B4 MgS, gap: HSE06, wavelength: 589, thickness: 500
functional: r²SCAN with independent particles and HSE06's gap, where absorption reaches 1 per μm
optical absorption edge taken at α = 1 μm⁻¹: 4.62 eV

SrCu2O3 (Cmmm), gap: own, wavelength: 589, thickness: 500
functional: r²SCAN with independent particles and r²SCAN's gap, where absorption reaches 1 per μm
remark: by direct transitions alone, 0.32 eV above the indirect gap
optical absorption edge taken at α = 1 μm⁻¹: 1.35 eV

LiCaP (P4/nmm), gap: own, wavelength: 589, thickness: 500
functional: r²SCAN with independent particles and LAK's gap, where absorption reaches 1 per μm
remark: by direct transitions alone, 0.04 eV above the indirect gap
optical absorption edge taken at α = 1 μm⁻¹: 1.74 eV

CuSi2P3 (Cc), gap: HSE06, wavelength: 589, thickness: 500
functional: r²SCAN with independent particles and HSE06's gap, where absorption reaches 1 per μm
optical absorption edge taken at α = 1 μm⁻¹: 1.88 eV

ZnSnF6 (R-3), gap: HSE06, wavelength: 589, thickness: 500
functional: r²SCAN with independent particles and HSE06's gap, where absorption reaches 1 per μm
optical absorption edge taken at α = 1 μm⁻¹: 7.02 eV

Ag2GeTe3 (Cc), gap: HSE06, wavelength: 589, thickness: 500
functional: r²SCAN+rVV10 with independent particles and HSE06's gap, where absorption reaches 1 per μm
optical absorption edge taken at α = 1 μm⁻¹: 0.51 eV

AcCuS2 (Pnma), gap: HSE06, wavelength: 589, thickness: 500
functional: r²SCAN with independent particles and HSE06's gap, where absorption reaches 1 per μm
remark: by direct transitions alone, 0.13 eV above the indirect gap
optical absorption edge taken at α = 1 μm⁻¹: 1.64 eV

TlYSe2 (R-3m), gap: HSE06, wavelength: 589, thickness: 500
functional: r²SCAN+rVV10 with independent particles and HSE06's gap, where absorption reaches 1 per μm
remark: by direct transitions alone, 1.11 eV above the indirect gap
optical absorption edge taken at α = 1 μm⁻¹: 2.86 eV